According to MACE-MPA-0+D3(BJ) (machine-learned potential), K$_{4}$H$_{4}$TeS$_{3}$ (P1, triclinic) (remark: doubtful) has an enthalpy of formation of -0.71 eV per atom.